First-principles data

- Pca2_1 HfO2 (001) slab in vacuum (6 cation layers), polar axis c, with 1 × (3 O replaced by 2 N) on each face per 26 Å² cell, faces named by its polarization as cut: r2SCAN+rVV10 (remark: not checked against measurements; the film left that phase as it relaxed, and what it became depends on the search) mean bond length of N bound to 4 cations (inside the film) 2.07 Å, mean Bader charge of N bound to 4 cations (inside the film) -1.62 e
- m-ZrO2 (-101) slab in vacuum (P21/c, 8 cation layers), with 1 × (3 O replaced by 2 N) on each face per 35 Å² cell: r2SCAN+rVV10 (remark: not checked against measurements) mean bond length of N bound to 4 cations (inside the film) 2.17 Å, mean Bader charge of N bound to 4 cations (inside the film) -1.72 e
- Pca2_1 Hf0.5Zr0.5O2 (001) slab in vacuum (6 cation layers), polar axis c, Hf and Zr in alternate planes, with 2 × (O replaced by NH) on each face per 26 Å² cell, faces named by its polarization as cut: r2SCAN+rVV10 (remark: not checked against measurements; the film left that phase as it relaxed, and what it became depends on the search) mean bond length of N bound to 4 cations (at the polarization's negative face) 2.19 Å, mean Bader charge of N bound to 4 cations (at the polarization's negative face) -1.71 e, mean bond length of NH2 bound to 2 cations (at the polarization's negative face) 2.34 Å, mean Bader charge of NH2 bound to 2 cations (at the polarization's negative face) -0.68 e, mean bond length of O bound to 2 cations (at the polarization's negative face) 2.02 Å, mean Bader charge of O bound to 2 cations (at the polarization's negative face) -1.29 e
- substrate-free film of 7 cation planes cut parallel to (110) from a halite-type AlN crystal (Fm-3m), bare: r2SCAN+rVV10 (remark: not checked against measurements) mean bond length of N bound to 4 cations (at the surface) 1.97 Å, mean Bader charge of N bound to 4 cations (at the surface) -2.27 e